## amorphous SiO2 surface with an OH density of 4.1 nm⁻², reaction MoF6 → MoF5* + F* at a full inhibitor layer of acetylacetone (enol) (bound by Hacac → C5H7O2* + H*; 0.7 per nm²), 1.45 nm² cell, gas at 10 Pa
transition-state theory on HSE06-D3(BJ)//r2SCAN+rVV10 results
remark: not checked against measurements; a product has no bond to the surface, and might desorb; from a constrained structure, not a true saddle; one patch of a glass that a learned potential made; the product can fall back, so it assumes a further step that takes 1 s; the slab has a lower form; with estimated vibrations
log10 of the net rate per site in s⁻¹, ignoring competing reactions (250 °C): -3.0
log10 of the net rate per site in s⁻¹, ignoring competing reactions (400 °C): -3.2
log10 of the net rate per site in s⁻¹, ignoring competing reactions (550 °C): -4.8

## TiN (100), bare, reaction Ru(dmbd)(CO)3 → RuC9H10O3* (in which its C bonds to the surface's N; Ru(dmbd)(CO)3 = tricarbonyl(2,3-dimethylbutadiene)ruthenium), 1.16 nm² cell, gas at 10 Pa
transition-state theory on r2SCAN+rVV10 results
remark: this method missed its lab check on sticking probabilities; the product can fall back, so it assumes a further step that takes 1 s
log10 of the net rate per site in s⁻¹, ignoring competing reactions (150 °C): -4.2
log10 of the net rate per site in s⁻¹, ignoring competing reactions (250 °C): -3.4
log10 of the net rate per site in s⁻¹, ignoring competing reactions (350 °C): -5.0
log10 of the net rate per site in s⁻¹, ignoring competing reactions (450 °C): -6.5

## bare Ru(0001), reaction Hf(NMe2)4 → Hf(NMe2)3* + NMe2* (Hf(NMe2)4 = tetrakis(dimethylamido)hafnium) at a full inhibitor layer of methanethiol (bound by MeSH → CH3S* + ½ H2; 6.3 per nm²), 1.57 nm² cell, gas at 10 Pa
transition-state theory on r2SCAN+rVV10 results
remark: not checked against measurements; an unconfirmed saddle; the inhibitors move aside, over an unknown barrier; the product can fall back, so it assumes a further step that takes 1 s; with estimated vibrations
log10 of the net rate per site in s⁻¹, ignoring competing reactions (150 °C): -30.4
log10 of the net rate per site in s⁻¹, ignoring competing reactions (250 °C): -28.5
log10 of the net rate per site in s⁻¹, ignoring competing reactions (350 °C): -27.1

## amorphous Al2O3 with 7.2 OH per nm², carrying the product of Mo(cht)(CO)3 → Mo(cht)(CO)2* + CO, reaction Mo(cht)(CO)2* + H2 → Mo(cht)(CO)2(H2) (which leaves the surface), 1.11 nm² cell, gas at 10 Pa
transition-state theory on ωB97M-V//r2SCAN+rVV10 results
remark: not checked against measurements; one patch of a glass that a learned potential made; the slab has a lower form
log10 of the net rate per site in s⁻¹, ignoring competing reactions (150 °C): -6.8
log10 of the net rate per site in s⁻¹, ignoring competing reactions (250 °C): -4.2
log10 of the net rate per site in s⁻¹, ignoring competing reactions (350 °C): -2.8
log10 of the net rate per site in s⁻¹, ignoring competing reactions (450 °C): -1.9